First-principles data

Ag5Zn5Ga2 (C2/m)
functional: r2SCAN
electrons per atom (filled shells, Ag 4d): 9.8
band centre from the Fermi level (filled shells, Ag 4d): -5.52 eV
electrons per atom (filled shells, Zn 3d): 10
band centre from the Fermi level (filled shells, Zn 3d): -7.96 eV
electrons per atom (filled shells, Ga 4s): 1.6
band centre from the Fermi level (filled shells, Ga 4s): -6.66 eV

tetragonal MoRh₅In₄ (P4/mmm)
functional: r2SCAN
electrons per atom (filled shells, In 5p): 2.0
band centre from the Fermi level (filled shells, In 5p): -4.15 eV

monoclinic NbTe₃ (P2₁/m)
functional: r2SCAN+rVV10
electrons per atom (filled shells, Nb 4d): 4.3
band centre from the Fermi level (filled shells, Nb 4d): -3.03 eV
electrons per atom (filled shells, Te 5s): 1.8
band centre from the Fermi level (filled shells, Te 5s): -11.85 eV
electrons per atom (filled shells, Te 5p): 4.1
band centre from the Fermi level (filled shells, Te 5p): -3.59 eV

monoclinic HfZr₂NbN₄ (P2/m)
functional: r2SCAN
electrons per atom (filled shells, N 2p): 4.1
band centre from the Fermi level (filled shells, N 2p): -5.67 eV

Ca6IrAu (P-31c)
functional: r2SCAN
electrons per atom (filled shells, Ir 5d): 9.0
band centre from the Fermi level (filled shells, Ir 5d): -2.09 eV
electrons per atom (filled shells, Au 5d): 9.9
band centre from the Fermi level (filled shells, Au 5d): -5.00 eV

trigonal Pa₂CmO₆ (P3̄m1)
functional: r2SCAN
electrons per atom (filled shells, Pa 6d): 1.4
band centre from the Fermi level (filled shells, Pa 6d): -6.74 eV
electrons per atom (filled shells, Pa 5f): 1.6
band centre from the Fermi level (filled shells, Pa 5f): -3.87 eV
electrons per atom (filled shells, Cm 6d): 1.1
band centre from the Fermi level (filled shells, Cm 6d): -5.89 eV

BaLaIr (P-3m1)
functional: r2SCAN+rVV10
electrons per atom (filled shells, Ir 5d): 8.2
band centre from the Fermi level (filled shells, Ir 5d): -2.47 eV

monoclinic C₁₃H₉Cu₂N₃O₄ (Pc)
functional: r2SCAN+rVV10
electrons per atom (filled shells, N 2p): 3.5
band centre from the valence band top (filled shells, N 2p): -5.25 eV
electrons per atom (filled shells, H 1s): 0.6
band centre from the valence band top (filled shells, H 1s): -6.74 eV

triclinic C₂₀H₂₆MnN₄O₁₂S₂ (P1̄)
functional: r2SCAN+rVV10
electrons per atom (filled shells, N 2p): 3.2
band centre from the valence band top (filled shells, N 2p): -6.21 eV
electrons per atom (filled shells, H 1s): 0.5
band centre from the valence band top (filled shells, H 1s): -7.56 eV
electrons per atom (filled shells, Mn 3d): 5.2
band centre from the valence band top (filled shells, Mn 3d): -1.67 eV

Cu2SnTe2 (C2/c)
functional: r2SCAN+rVV10
electrons per atom (filled shells, Cu 3d): 9.8
band centre from the valence band top (filled shells, Cu 3d): -3.14 eV
electrons per atom (filled shells, Sn 5s): 1.9
band centre from the valence band top (filled shells, Sn 5s): -6.64 eV
electrons per atom (filled shells, Sn 5p): 2.1
electrons per atom (filled shells, Te 5s): 1.8

K2SrZn2H8 (R-3m)
functional: r2SCAN
electrons per atom (filled shells, K 3p): 6.0
band centre from the valence band top (filled shells, K 3p): -12.69 eV
electrons per atom (filled shells, Zn 3d): 10
band centre from the valence band top (filled shells, Zn 3d): -5.12 eV
electrons per atom (filled shells, H 1s): 1.6
band centre from the valence band top (filled shells, H 1s): -1.67 eV

tetragonal Cm₂Ti₂O₅S₂ (I4/mmm)
functional: r2SCAN
electrons per atom (filled shells, Cm 6d): 1.6
band centre from the valence band top (filled shells, Cm 6d): -3.93 eV
electrons per atom (filled shells, Cm 5f): 7.1
band centre from the valence band top (filled shells, Cm 5f): -1.80 eV
electrons per atom (filled shells, Ti 3d): 2.0
band centre from the valence band top (filled shells, Ti 3d): -4.84 eV